DFT results

Compound & Symmetry & Case & Method & Surface energy [J/m²] \\
\hline
NbIrSi & Pnma & (210) surface, ending in Si over Nb & DFT-r2SCAN & 2.5 \\
(110) orthorhombic Ho$_{3}$GaS$_{6}$ surface & Cmc2$_{1}$, #36 & S-terminated, with Ho beneath & DFT-r2SCAN & 0.6 \\
(10-11) hexagonal lithium phosphide surface & - & Li-terminated, with 2 Li beneath & DFT-r2SCAN & 0.7 \\
BaSrGa2Si2 & P-3m1 & (0001) surface, ending in half a plane of Ba over Ga & DFT-r2SCAN & 0.9 \\
MnRhGe & Ima2 & (110) surface, ending in half a plane of Rh over Mn & DFT-r2SCAN & 1.6 \\
La5MgRe3O16 & P-1 & (001) surface, ending in half a plane of La over O & DFT-r2SCAN & 1.4 \\
(010) orthorhombic V$_{6}$Si$_{5}$ surface & Ibam, #72 & terminated by half a plane of Si, with VSi beneath & DFT-r2SCAN & 2.1 \\
(110) cubic BaZn$_{13}$ surface & Fm-3c, #226 & Zn-terminated, with 2 Zn beneath & DFT-r2SCAN & 1.2 \\
(111) monoclinic C$_{7}$H$_{9}$BrCuN surface & C2/c, #15 & terminated by H (out of CH$_{2}$), with half a plane of H, HBr (out of H$_{2}$Br), half a plane of C$_{2}$H$_{2}$, H (out of H$_{2}$Br), half a plane of H, CH, 2 H, CH (out of CH$_{2}$), C, 2 C, CuC, 3 H, C, N and CuCH$_{2}$Br beneath & r2SCAN+rVV10 & 0.2 \\
(010) orthorhombic Co$_{4}$Ir$_{5}$ surface & Immm, #71 & terminated by Ir (out of Co$_{2}$Ir), with 2 Co (out of Co$_{2}$Ir), 3 Ir, Co$_{2}$Ir, Co$_{2}$Ir and 3 Ir beneath & DFT-r2SCAN & 2.5 \\
PbGaO(BO3) & Pnma & (101) surface, ending in O over B, Pb, 2 O, Pb and O & DFT-r2SCAN & 0.7 \\
(100) cubic CaMo$_{2}$O$_{4}$ surface & Fd-3m, #227 & terminated by half a plane of Mo, with 2 O beneath & r2SCAN+U & 2.2 \\
(110) cubic TaRu$_{3}$ surface & Pm-3m, #221 & terminated by half a plane of Ru, with TaRu beneath & DFT-r2SCAN & 2.8 \\
AsTeSe & C2/m & (51-2) surface, ending in As (out of AsTeSe) over TeSe (out of AsTeSe) and AsTeSe & r2SCAN+rVV10 & 0.3 \\
CaCrP2O7 & P-1 & (101) surface, ending in 2 O over Cr & r2SCAN+U & 0.5 \\
Ag2CuTaTe4 & P-42m & (110) surface, ending in half a plane of Ag2Te2 over CuTaTe2 & r2SCAN+rVV10 & 0.6 \\